| formula | system | theory | remark | ¹¹⁵In nuclear quadrupole coupling constant (C_Q) [MHz] |
|---|---|---|---|---|
| In-Ga-O in the amorphous phase (In:Ga at. ratio 1:2) | In atom (bonded to 6 O; 3.23 Å from the defect) at an O vacancy holding one H (charge -1; as H on metal; the missing O was bonded to 2 Ga; nearest metals Ga at 1.4 Å, Ga at 1.7 Å, Ga at 2.6 Å, In at 2.9 Å and In at 3.5 Å) | HSE06 on r2SCAN geometries | such values missed their lab check, which had only other elements; a learned potential made the glass; metals trap two of the electrons, and in HSE06 such forms are almost never as stable as charge +1 | 253 |